DFT results

When Li on Al's site next to Ti on Al's site in wurtzite AlN (space group P63mc) (charge -2, spin 1/2, about Cs symmetry, nucleus: Al with 4 N at 1.86 to 1.92 Å, 3.26 Å from the atom with the most spin, mean of 2 alike) is calculated with r2SCAN on HSE06 geometries, the quadrupole coupling eQVzz/h of ²⁷Al is -3.74 MHz and the net spin on the atom (in its Voronoi cell) is 0.007 electrons.